Computed values

orthorhombic Ni5In3 [Cmmm], ε_biax = -0.8% in the (010) plane / HSE06 / calculated band gap 0.00 eV